Simulation summary

| crystal | space group | system | method | lattice constant a [Å] | c-axis length [Å] | density [g/cm³] | average nearest-neighbor distance [Å] | distance from sulfur to the closest atom in its first coordination shell [Å] | longest S–X distance (X = first-shell neighbor) [Å] | measured |
|---|---|---|---|---|---|---|---|---|---|---|
| S | I4/mmm | at 3 GPa | r2SCAN+D3(BJ) | 2.979 | 9.083 | 2.641 | 1.873 | 1.873 | 1.873 | S (S7) at ambient pressure: density 2.09 g/cm³ |